First-principles data

| formula | system | method | remark | result |
|---|---|---|---|---|
| gas-phase reaction Al(Me-amd)(CH3)2 → Al(CH3NC(CH2)NCH3)(CH3) + CH4 | Me-amd: N,N'-dimethylacetamidinate | r2SCAN+rVV10//PBE0-D3(BJ) | not checked against measurements | reaction enthalpy ΔrH at T = 298 K 138.2 kJ mol⁻¹ |
| gas-phase protolysis Ru(EtCp)(dmpd) + CH3OH → Ru(CH3O)(dmpd) + EtCpH | EtCpH: 1-ethylcyclopentadiene, dmpd: 2,4-dimethylpentadienyl | PW6B95-D3(BJ)//ωB97X-D3(BJ) | the same calculation in ωB97M-V missed its lab check on transition metals' reaction enthalpies | enthalpy change of the reaction at 298 K 212.0 kJ mol⁻¹ |
| gas-phase reaction Sn(hmds)2 + H2O → Sn(hmds)(OH) + SiMe3(NHSiMe3) | hmds: bis(trimethylsilyl)amido | r2SCAN-D4//PBE0-D3(BJ) | not checked against measurements | reaction enthalpy ΔHr at T = 298 K -37.9 kJ mol⁻¹ |
| gas-phase reaction WHBr3 → WBr2 + HBr | - | CCSD(T)//PBE0-D3(BJ) | not checked against measurements; a ground state's spin is unsure | reaction enthalpy ΔHr at T = 298 K 274.0 kJ mol⁻¹ |
| gas-phase reaction GaMe2(OiPr) + HF → GaMeF(OiPr) + CH4 | - | r2SCAN-D4//PBE0-D3(BJ) | - | reaction enthalpy ΔHr at T = 298 K -113.8 kJ mol⁻¹ |
| gas-phase reaction HfCpCl3 + SiH(OSiH3)3 → HfHCpCl2 + SiCl(OSiH3)3 | second reactant: a molecular model of a hydride; surface modeled: silica | PBE0-D3(BJ)//ωB97X-D3(BJ) | not checked against measurements | enthalpy change of the reaction at 298 K 86.3 kJ mol⁻¹ |
| the gas-phase reaction Hf(CH3)2Cp2 + Si(O)(OSiH3)2 → Hf(OSi(OSiH3)2(cyclo[CHCHCHCHCH]))(CH3)2Cp | second reactant: a molecular model of a silanone, which is an Si=O; surface modeled: silica | ωB97M-V//ωB97X-D3(BJ) | not checked against measurements | enthalpy change of the reaction at 298 K -234.9 kJ mol⁻¹; Gibbs free energy of the products relative to the reactants at 100 °C and 1 bar -170.4 kJ mol⁻¹; Gibbs free energy of the products relative to the reactants at 200 °C and 1 bar -151.8 kJ mol⁻¹; Gibbs free energy of the products relative to the reactants at 300 °C and 1 bar -133.2 kJ mol⁻¹; Gibbs free energy of the products relative to the reactants at 400 °C and 1 bar -114.7 kJ mol⁻¹ |
| gas-phase reaction AlH2Br → AlH2 + Br | - | CCSD(T)//PBE0-D3(BJ) | not checked against measurements | reaction enthalpy ΔrH at T = 298 K 432.3 kJ mol⁻¹ |